DFT results

We ran r2SCAN with HSE06 band edges on Mg vacancy in Mg3MoN4 (Pmn21) (site 2a at 0 0.16 0) (remark: further charges may be stable) and found that its transition level ε(-/2-) measured from the VBM is 1.47 eV and its transition level ε(-/2-) measured down from the CBM is 2.78 eV.
When the $\mathrm{Mg_{Sc}}$ defect in YScSe$_3$ (yttrium scandium selenide) (C2/m) (site 2d at 0 0.5 0.5) is calculated with r2SCAN+rVV10 with HSE06 band edges, the transition level ε(0/-) measured from the VBM is 0.01 eV and the transition level ε(0/-) measured down from the CBM is 1.43 eV.
When the $\mathrm{V_{Se}}$ defect in SiSe$_2$ (P2$_1$/c) (site 4e at 0.49 0.19 0.73) is calculated with DFT-HSE06, the transition level ε(2+/0) measured from the VBM is 0.22 eV, the transition level ε(2+/0) measured down from the CBM is 3.02 eV, the transition level ε(0/-) measured from the VBM is 2.82 eV, the transition level ε(0/-) measured down from the CBM is 0.42 eV, the transition level ε(-/2-) measured from the VBM is 3.10 eV and the transition level ε(-/2-) measured down from the CBM is 0.15 eV.
When the $\mathrm{Mg_{Al}}$ defect in K$_3$Al$_2$As$_3$ (potassium aluminum arsenide) (P2$_1$/m) is calculated with r2SCAN+rVV10 with HSE06 band edges (remark: further charges may be stable), the transition level ε(0/-) measured from the VBM is 0.43 eV and the transition level ε(0/-) measured down from the CBM is 1.65 eV.